r2SCAN gives ScAl2B6 (space group P6/mmm) a crystal density of 3.39 g/cm^3, an energy above the convex hull of competing phases of 35 meV atom⁻¹, a cohesion energy of 5.72 eV atom⁻¹ and a Fermi-level density of states of 0.16 per eV per atom.

PBEsol predicts that Sc3AlC4 (space group No. 71) has a crystal density of 3.85 g/cm^3, an energy above the convex hull of competing phases of -42 meV atom⁻¹ and a Fermi-level density of states of 0.23 per eV per atom.

r2SCAN gives CeRu3B2 (space group P6/mmm) a crystal density of 9.79 g/cm^3, an energy above the convex hull of competing phases of -23 meV atom⁻¹, a cohesion energy of 6.41 eV atom⁻¹ and a Fermi-level density of states of 0.65 per eV per atom.

r²SCAN+rVV10 predicts that Ca3Sn2O7 (space group Cmc21) has a crystal density of 5.03 g/cm^3, an energy above the convex hull of competing phases of 27 meV atom⁻¹ and a cohesion energy of 5.48 eV atom⁻¹.